Simulation summary

HSE06 on r2SCAN+rVV10 geometries run on AlN, layered hexagonal, buckling suppressed by constraint, cation-site dopants Ca (8.33%) and Ti (8.33%), epitaxially strained to the (0001) plane of the wurtzite phase at -1% biaxial strain, single Al40Ca4Ti4N48 SQS (remark: not checked against measurements) finished: energy relative to the wz film = 438.8 meV per formula unit